First-principles data

formula, space group, case, functional, remark, result
ZnGeSi2P4, #82, -, MACE-MPA-0 (machine-learned potential), doubtful: it relaxed to a cell whose proportions differ from the given one's by over 8%, modulus of rigidity (Hill average) 9.68 GPa; isotropic Young's modulus in the Voigt–Reuss–Hill (VRH) scheme 27.63 GPa; elastic constant C11 86.45 GPa; elastic constant C12 47.44 GPa; elastic constant C13 55.40 GPa; elastic constant C33 82.23 GPa
SnSiO4, #12, biaxially strained by +1% in the (100) plane, PBEsol, -, m_e* 0.56 m₀